Calculated properties

Formula & System & Functional & Remark & C_Q(⁷¹Ga) [MHz] \\
\hline
a-InGaZnO$_{4}$ obtained at a quenching rate of 270 K ps⁻¹ & Ga atom (bonded to 4 O; to 5 O without the defect; 2.37 Å from the defect) at interstitial H (charge -1; as H on metal; nearest metals Zn at 1.6 Å, Ga at 2.4 Å, Ga at 2.6 Å, Zn at 3.3 Å and Zn at 3.4 Å) & HSE06 on r2SCAN geometries & such values missed their lab check; a learned potential made the glass; usually not the lowest form at this charge; includes a lasting rearrangement of the glass & -21.1 \\